Calculated properties

With r2SCAN+rVV10, we obtain for AgBr$_6$KY (No. 5) a m*$_h$,b of 3.2 m_e, a hole mass 12° off the ab-plane normal of 14 m_e and a m$_h$* (12° from a) of 39 m_e.
Calculations on TlZnGaO4 (R3m) with DFT-r2SCAN yield a hole eff. mass (ab plane) of 1.8 m_e and an effective hole mass along the crystallographic c axis of 18 m_e.
Calculations on AsCs$_2$HSn (No. 11) with r2SCAN+rVV10 yield an effective hole mass 4° away from the [101] direction of 0.40 m_e, a m*$_h$,b of 0.83 m_e and a m$_h$* (22° from a) of 7.0 m_e.
With DFT-r2SCAN, we obtain for CaMgO$_4$Si (No. 62) a m$_h$* along a of 1.6 m_e, a m*$_h$,b of 3.7 m_e and an effective hole mass along the crystallographic c axis of 9.6 m_e.
Calculations on AgF$_6$MgZn (No. 15) with DFT-r2SCAN yield an effective hole mass 15° away from the [10−1] direction of 3.1 m_e, a m*$_h$,b of 4.0 m_e and an effective hole mass 17° away from the [101] direction of 5.4 m_e.
Calculations on La$_2$MgO$_6$W (No. 2) with r2SCAN+U yield an effective hole mass 18° away from the [1−1−1] direction of 5.8 m_e, an effective hole mass 19° away from the [01−1] direction of 11 m_e and a m$_h$* (15° from a) of 18 m_e.
With DFT-r2SCAN, we obtain for H$_2$KO$_4$Sb$_2$Te$_2$ (No. 148) a hole eff. mass (ab plane) of 1.3 m_e and an effective hole mass along the crystallographic c axis of 0.46 m_e.
Calculations on CaMn$_3$O$_{14}$P$_4$ (No. 14) with r2SCAN+U yield an effective hole mass along the crystallographic c axis of 13 m_e and a m*$_h$,b of 15 m_e.
Calculations on C$_8$H$_{28}$Cl$_8$N$_4$O$_2$Sn (No. 2) with r2SCAN+rVV10 yield an effective mass of holes at 6° to the b-axis of 6.9 m_e, an effective hole mass 26° away from the [111] direction of 14 m_e and an effective hole mass 12° away from the [10−1] direction of 23 m_e.
Calculations on Eu2Te4O11 (C2/c) with DFT-r2SCAN yield a hole mass 7° off the ab-plane normal of 2.0 m_e, a m$_h$* (7° from a) of 6.0 m_e and a m*$_h$,b of 7.7 m_e.
With r2SCAN+U, we obtain for LiFe(SO4)(OH) (P21/c) a m*$_h$,b of 20 m_e.
Calculations on Cu$_3$O$_8$P$_2$ (No. 164) with DFT-r2SCAN yield a hole eff. mass (ab plane) of 2.0 m_e and an effective hole mass along the crystallographic c axis of 12 m_e.